Task: estimate the rev-vdW-DF2 result for CuAl (space group R-3m) (remark: doubtful).
Answer: average Fermi velocity 7.675 10⁵ m/s

Task: estimate the DFT-PBEsol result for thortveitite-type Sc2Si2O7.
Answer: theoretical bandgap 4.3 eV

Q: What does RPBE+D3 give for GaAlIn2O6 (space group R3)?
A: The ΔEf is -1.9 eV atom⁻¹.

Task: estimate the DFT-PBE result for a (111) slab of L12 Ga3Lu (4.9 Å film).
Answer: specific surface energy 1.0 J/m²

Q: What does DFT-PBE give for SnTiCd2O6 (space group R3)?
A: The electron effective mass m* is 0.34 mₑ.

Q: What does MS2 give for a (110) slab of InSb (4.6 Å film)?
A: The IP is 4.9 eV.
As measured, the (110) surface of InSb (F-43m) has an ionisation energy of 4.77 eV (single crystal, (110) face, 300 K, p-type, 5e14 cm-3, photoelectric emission).

Task: estimate the AM05 result for a (001) slab of galena (PbS) (6.0 Å film).
Answer: electron affinity χ 2.8 eV
Measurements on PbS (Fm-3m) find an electron affinity of 4.6 eV (300 K).

Q: What does DFT-PBE give for FeCo2Ni (space group P4/mmm)?
A: The density of electronic states g(E) within roughly 0.4 eV on either side of the Fermi level is 0.879 states/eV per atom, the electron spin polarization in an energy window around EF is -52.25 % and the maximum atom-resolved spin moment is 2.776 μ_B.

Q: What does PET-OMAD-S (machine-learned potential) give for B1 CsI?
A: The ΔEf is -1.7 eV atom⁻¹.
In the lab, CsI (CsCl type, Pm-3m) shows a formation enthalpy of -347 kJ/mol, or -1.8 eV/atom.

Task: estimate the vdW-DF-C09 result for a neutral Cd vacancy defect in Zn3Cd3TeS2Se3 (space group P31m) (36-atom cell, from the pure elements) (remark: doubtful: it includes the strain energy of another functional's geometry).
Answer: defect formation energy 3.3 eV

Task: estimate the DFT-r2SCAN result for Si3Ge5 (space group Cm) (remark: doubtful).
Answer: enthalpy of mixing ΔH_mix with respect to pure C2/m silicon and C2/m germanium 4.719 meV atom⁻¹

Q: What does MACE-MPA-0 (machine-learned potential) give for a (11-20) slab of W2Ti (space group P-3m1) (11.1 Å film)?
A: The specific surface energy is 2.8 J/m².

Q: What does MACE-MPA-0 (machine-learned potential) give for a (100) slab of GeSiO4 (space group Pmn21) (8.4 Å film)?
A: The specific surface energy is 2.0 J/m².

Q: What does rVV10 give for Bi3SbSeTe5 (space group Cm) (remark: doubtful: the gap is so narrow that the bands may be crossed or inverted)?
A: The theoretical bandgap is 0.1 eV.

Q: What does PBE+D3 give for a sheet of GaS (space group R-3m) (2 layers)?
A: The IP is 5.9 eV.
As measured, GaS (P63/mmc) has an ionisation energy of 6.5 eV.

Task: estimate the DFT-PBEsol result for In replacing Si in Ge3Si (space group P-1) (1 in 8).
Answer: theoretical energy gap between occupied and unoccupied states 0.000 eV